Computed values

Tl2Sn2S3 (C2/c), In substitutional on Sn (In(Sn)), on 1 of 8 sublattice sites; DFT (r2SCAN); substitution energy E_sub 0.33 eV
Hf2VN3 (P-3m1), Ta substitutional on vanadium (Ta(V)), on 1 of 4 sublattice sites; PET-OMAD-S (machine-learned potential); substitution energy E_sub 0.00 eV
iron disilicide (FeSi2) (Cmce), Zr substitutional on Fe (Zr(Fe)) (site 2 of 2), on 1 of 16 sublattice sites; r²SCAN+rVV10; substitution energy E_sub 3.22 eV
Heusler Co2MnGa (Fm-3m), Ti substituting for Co, 1 in 16; DFT (PBEsol); substitution energy E_sub 0.35 eV
NbAuAl (P-6m2), Ge substitutional on Al (Ge(Al)), on 1 of 12 sublattice sites; DFT (PBEsol); substitution energy E_sub 0.27 eV
GeSi7C7Sn (P3m1), In substitutional on Si (In(Si)) (site 4 of 7), on 1 of 21 sublattice sites; PET-OMat-S (machine-learned potential); substitution energy E_sub 0.92 eV
Ag3Cu (P-6m2), Ni substitutional on Cu (Ni(Cu)), on 1 of 9 sublattice sites; DFT (r2SCAN) (remark: doubtful); substitution energy E_sub 0.27 eV
Sc4Ge2N (I4/mmm), S substitutional on N (S(N)), on 1 of 5 sublattice sites; SevenNet-0 (machine-learned potential); substitution energy E_sub 1.19 eV
Ti6CO2 (P-31m), B substitutional on O (B(O)), on 1 of 6 sublattice sites; LAK (remark: doubtful: it includes the strain energy of another functional's geometry); substitution energy E_sub 4.82 eV
Sc2TiRu3Si3 (Cm), Sb substituting for Si (next to 3 Ru, 4 Sc and 2 Ti), 1 in 9; SevenNet-0 (machine-learned potential); substitution energy E_sub 0.87 eV
BeAl2SiN4 (I-42m), Sn substitutional on Al (Sn(Al)), on 1 of 16 sublattice sites; DFT (PBEsol); substitution energy E_sub 5.51 eV
TaMoRu3Pt3 (P-6m2), Pd substituting for Pt, 1 in 9; PET-OMat-S (machine-learned potential); substitution energy E_sub 0.49 eV
Y9In3N2 (P-3m1), Pb substitutional on In (Pb(In)) (site 2 of 2), on 1 of 6 sublattice sites; DFT (r2SCAN); substitution energy E_sub 0.10 eV
Zn2SiF8 (C2/m), S substitutional on F (S(F)) (2-fold site), on 1 of 24 sublattice sites; TM (remark: doubtful: it includes the strain energy of another functional's geometry); substitution energy E_sub 5.82 eV
TiWMo2Si8 (P4/mmm), Fe substitutional on Mo (Fe(Mo)), on 1 of 8 sublattice sites; r²SCAN-L (remark: doubtful: it includes the strain energy of another functional's geometry); substitution energy E_sub 1.49 eV
TiHf5NbC7 (Cm), N substituting for C (site 2 of 7), 1 in 21; DFT (PBEsol); substitution energy E_sub -2.13 eV